Computed values

With HISS, we obtain for a vacant In site near the interface of HfO2 with In-terminated InAs(001) (3.5 Å into the InAs from interface 2, the lower cation-terminated (001) face of InAs against HfO2, at a site bonded to 4 As) (remark: one site in one model; one charge is only metastable; a nearby site is lower; a lower state of another sort isn't counted; the same calculation in HSE06 missed its lab check) a transition level above valence band of InAs (-2/-3) of 0.74 eV.